bare Ru(0001) vs. amorphous Si3N4 at 4.3 F nm⁻² and 4.3 NH nm⁻², initial uptake of bis(ethylcyclopentadienyl)ruthenium with no inhibitor, precursor at 10 Pa; transition-state theory on r²SCAN+rVV10 (no better than guessing on published processes) (remark: this method missed its lab check on sticking probabilities; first steps on ideal surfaces, not a film's selectivity; one patch of a glass that a learned potential made; the limits are for a further step that takes 1 s or no time; the slab has a lower form; this approach missed its lab check on selectivity; uptake on Ru(0001) may be too high); lower limit of log10 of the uptake rate on Ru(0001) over that on fluorinated Si3N4 at 150 °C: 24.2; log10 uptake-rate ratio Ru(0001) / fluorinated Si3N4, upper limit, at 150 °C: 27.0